First-principles data

1. monoclinic HfO2 (space group P21/c), La on Hf's site next to interstitial Li, charge +1, spin 1/2, about C1 symmetry, nucleus: O with 1 Li at 2.02 Å, 2 Hf at 2.03 to 2.11 Å, 1 O at 2.13 Å and 1 La at 2.45 Å, 2.13 Å from the atom with the most spin: r²SCAN on HSE06 geometries (remark: in a test radical the isotropic part was over 25% off the all-electron value) isotropic hyperfine parameter a for ¹⁷O -70.7 MHz, electron–nuclear dipolar coupling constant T for ¹⁷O (A∥ = A_iso + 2T) -60.4 MHz
2. baddeleyite (ZrO₂), Ca replacing Zr (CaZr), charge -1, spin 1/2, about C1 symmetry, nucleus: O with 3 Zr at 2.05 to 2.22 Å, 2.68 Å from the atom with the most spin: HSE06 (remark: this charge is never the stable one) isotropic hyperfine parameter a for ¹⁷O -11.9 MHz, electron–nuclear dipolar coupling constant T for ¹⁷O (A∥ = A_iso + 2T) -9.87 MHz, nuclear quadrupole coupling constant of ¹⁷O -1.49 MHz, EFG asymmetry parameter η 0.78, net unpaired spin inside the atomic Voronoi polyhedron 0.056 electrons, s-orbital spin population in the atom's PAW sphere 0.002 electrons
3. α-Al₂O₃, complex formed by F replacing O and Mg replacing Al (FO–MgAl), charge +1, spin 1/2, about C1 symmetry, nucleus: O with 4 Al at 1.87 to 2.03 Å, 2.49 Å from the atom with the most spin: r²SCAN on HSE06 geometries (remark: HSE06, which gave the structure, may spread the hole too far; in a test radical the isotropic part was over 25% off the all-electron value) isotropic hyperfine parameter a for ¹⁷O -22.2 MHz, electron–nuclear dipolar coupling constant T for ¹⁷O (A∥ = A_iso + 2T) -27.1 MHz
4. MgO (space group Fm-3m), B on Mg's site next to interstitial H, charge +1, spin 1/2, about Cs symmetry, nucleus: O with 1 H at 1.15 Å and 5 Mg at 2.12 to 2.14 Å, 2.62 Å from the atom with the most spin: HSE06 (remark: this charge is never the stable one) isotropic hyperfine parameter a for ¹⁷O -137 MHz, electron–nuclear dipolar coupling constant T for ¹⁷O (A∥ = A_iso + 2T) -26.4 MHz, nuclear quadrupole coupling constant of ¹⁷O -4.86 MHz, EFG asymmetry parameter η 0.04, net unpaired spin inside the atomic Voronoi polyhedron 0.160 electrons, s-orbital spin population in the atom's PAW sphere 0.016 electrons
5. α-quartz GeO₂, Hf replacing Ge (HfGe), charge +1, spin 1/2, about C1 symmetry, nucleus: O with 2 Ge at 1.75 Å, 2.91 Å from the atom with the most spin: r²SCAN on HSE06 geometries (remark: in a test radical the isotropic part was over 25% off the all-electron value) isotropic hyperfine parameter a for ¹⁷O -10.7 MHz, electron–nuclear dipolar coupling constant T for ¹⁷O (A∥ = A_iso + 2T) -7.39 MHz
6. bixbyite In₂O₃, complex formed by N replacing O and Zn replacing In (NO–ZnIn), charge +1, spin 1/2, on the In site with 6 O at a mean 2.19 Å, about C1 symmetry, nucleus: O with 1 N at 1.37 Å, 1 Zn at 2.15 Å and 1 In at 2.49 Å, 1.37 Å from the atom with the most spin: DD-PBE0 on HSE06 geometries isotropic hyperfine parameter a for ¹⁷O -28.1 MHz, electron–nuclear dipolar coupling constant T for ¹⁷O (A∥ = A_iso + 2T) -44.3 MHz, nuclear quadrupole coupling constant of ¹⁷O -10.9 MHz, net unpaired spin inside the atomic Voronoi polyhedron 0.244 electrons
7. HfZrO₄ (space group Pc), complex formed by La replacing Zr and La replacing Zr (LaZr–LaZr), polar orthorhombic phase, Hf and Zr in alternate (001) planes, charge -1, spin 1/2, about C1 symmetry, nucleus: O with 1 O at 2.06 Å, 2 Hf at 2.17 to 2.36 Å and 2 Zr at 2.23 to 2.27 Å, 2.06 Å from the atom with the most spin: PBEsol on HSE06 geometries (remark: this charge is never the stable one) isotropic hyperfine parameter a for ¹⁷O -53.1 MHz, electron–nuclear dipolar coupling constant T for ¹⁷O (A∥ = A_iso + 2T) -56.9 MHz, nuclear quadrupole coupling constant of ¹⁷O -5.21 MHz, net unpaired spin inside the atomic Voronoi polyhedron 0.360 electrons
8. zircon-type HfSiO₄, complex formed by F replacing O and an O monovacancy (FO–VO), charge 0, spin 1/2, about Cs symmetry, nucleus: O with 1 Si at 1.63 Å and 2 Hf at 2.12 to 2.25 Å, 3.03 Å from the atom with the most spin, mean of 2 alike: DD-PBE0 on HSE06 geometries (remark: this charge is never the stable one) isotropic hyperfine parameter a for ¹⁷O -28.8 MHz, electron–nuclear dipolar coupling constant T for ¹⁷O (A∥ = A_iso + 2T) -6.28 MHz, net unpaired spin inside the atomic Voronoi polyhedron 0.054 electrons
9. A-La₂O₃, complex formed by Al replacing La and Zr replacing La (AlLa–ZrLa), charge 0, spin 1/2, about Cs symmetry, nucleus: O with 1 Al at 1.84 Å, 1 Zr at 2.20 Å and 2 La at 2.49 Å, 2.2 Å from the atom with the most spin: r²SCAN on HSE06 geometries (remark: this charge is never the stable one; in a test radical the isotropic part was over 25% off the all-electron value) isotropic hyperfine parameter a for ¹⁷O -9.81 MHz, electron–nuclear dipolar coupling constant T for ¹⁷O (A∥ = A_iso + 2T) -1.27 MHz
10. bixbyite Y₂O₃, Al replacing Y (AlY), charge +1, spin 1/2, on the Y site with 6 O at a mean 2.28 Å, about C1 symmetry, nucleus: O with 1 Al at 1.88 Å and 3 Y at 2.40 to 2.54 Å, 2.96 Å from the atom with the most spin: DD-PBE0 on HSE06 geometries isotropic hyperfine parameter a for ¹⁷O -2.89 MHz, electron–nuclear dipolar coupling constant T for ¹⁷O (A∥ = A_iso + 2T) -5.50 MHz, nuclear quadrupole coupling constant of ¹⁷O -2.58 MHz, net unpaired spin inside the atomic Voronoi polyhedron 0.029 electrons
11. rutile TiO₂ (space group P4₂/mnm), Tc replacing Ti (TcTi), charge -2, spin 3/2, about Cs symmetry, nucleus: O with 3 Ti at 1.87 to 2.03 Å, 4.58 Å from the atom with the most spin: DD-PBE0 on HSE06 geometries (remark: this charge is never the stable one) isotropic hyperfine parameter a for ¹⁷O 1.89 MHz, electron–nuclear dipolar coupling constant T for ¹⁷O (A∥ = A_iso + 2T) -0.93 MHz, net unpaired spin inside the atomic Voronoi polyhedron 0.013 electrons
12. B4 ZnO, complex formed by Cu replacing Zn and N replacing O (CuZn–NO), charge +3, spin 1/2, about Cs symmetry, nucleus: O with 4 Zn at 1.89 to 1.99 Å, 4.05 Å from the atom with the most spin: HSE06 (remark: may be spin-contaminated) isotropic hyperfine parameter a for ¹⁷O -1.83 MHz, electron–nuclear dipolar coupling constant T for ¹⁷O (A∥ = A_iso + 2T) -0.87 MHz, nuclear quadrupole coupling constant of ¹⁷O -1.12 MHz, EFG asymmetry parameter η 0.02, net unpaired spin inside the atomic Voronoi polyhedron 0.004 electrons, p contribution to the site's PAW-sphere spin magnetisation 0.003 electrons
13. monoclinic Ga₂O₃, complex formed by C replacing O and Li replacing Ga (CO–LiGa), charge +1, spin 1/2, on the Ga site with 6 O at a mean 2.00 Å and the O site with 4 Ga at a mean 2.01 Å, about Cs symmetry, nucleus: O with 3 Ga at 1.83 to 1.88 Å, 2.62 Å from the atom with the most spin: PBEsol on HSE06 geometries (remark: this charge is never the stable one) isotropic hyperfine parameter a for ¹⁷O -28.5 MHz, electron–nuclear dipolar coupling constant T for ¹⁷O (A∥ = A_iso + 2T) -6.68 MHz, nuclear quadrupole coupling constant of ¹⁷O 5.21 MHz, net unpaired spin inside the atomic Voronoi polyhedron 0.041 electrons
14. rutile SnO2 (space group P42/mnm), In on Sn's site next to Nb on Sn's site, charge +1, spin 1/2, about Cs symmetry, nucleus: O with 2 Sn at 2.16 to 2.18 Å and 1 In at 2.28 Å, with the most spin: r²SCAN on HSE06 geometries (remark: in a test radical the isotropic part was over 25% off the all-electron value) isotropic hyperfine parameter a for ¹⁷O -73.6 MHz, electron–nuclear dipolar coupling constant T for ¹⁷O (A∥ = A_iso + 2T) -95.9 MHz
15. InGaZnO₄ (space group P2/m), complex formed by Hf replacing In and Li replacing Zn (HfIn–LiZn), Ga and Zn ordered in rows, charge +1, spin 1/2, on the In site with 6 O at a mean 2.19 Å, about C1 symmetry, nucleus: O with 2 Ga at 1.97 Å and 1 Li at 2.14 Å, with the most spin: r²SCAN on HSE06 geometries (remark: in a test radical the isotropic part was over 25% off the all-electron value) isotropic hyperfine parameter a for ¹⁷O -80.0 MHz, electron–nuclear dipolar coupling constant T for ¹⁷O (A∥ = A_iso + 2T) -97.1 MHz